| compound | space group | case | method | remark | result |
|---|---|---|---|---|---|
| Mg6ZnCoO8 | P4/mmm | at 600 K | r²SCAN+U | - | lattice thermal conductivity 11 W/m-K; monoisotopic lattice thermal conductivity 11 W/m-K; κ_L at 100 nm grain size 6.6 W/m-K; phononic thermal diffusivity 2.8 mm²/s; volumetric heat capacity at constant volume 4.10 MJ/(m³ K); anharmonic phonon linewidth as a percentage of phonon frequency (weighted by heat capacity) 3.2 |
| BaSr2(AsO4)2 | R-3m | - | r²SCAN | has imaginary modes; without LO-TO splitting | ω_max(Γ) 834 cm-1 |
| BaUSi2O8 | Cmcm | electrons | r²SCAN+SOC | The electrons are so heavy that they may hop rather than move in bands, which the calculation assumes | maximum PF/τ at 300 K 0.18 ×10¹⁰ W/(m K² s); maximum PF/τ at 600 K 0.15 ×10¹⁰ W/(m K² s); maximum PF/τ at 900 K 0.25 ×10¹⁰ W/(m K² s) |
| LaH3 | Fm-3m | - | r²SCAN+SOC | The undoped crystal's own electrons and holes change the coefficient by 10 μV/K or more up to 10¹⁸ per cm³ at 300 K, up to 10¹⁹ at 600 K and up to 10²⁰ at 900 K, and the second set's often at heavier doping and lower temperature too. Those values hang on the gap, and on giving electrons and holes the same relaxation time. r2SCAN usually makes a gap too narrow. HSE06 gives these bands a gap of 0.21 eV | intrinsic carrier concentration at 300 K 1.9e+18 per cm³; intrinsic carrier concentration at 600 K 1.3e+19 per cm³; intrinsic carrier concentration at 900 K 3.5e+19 per cm³ |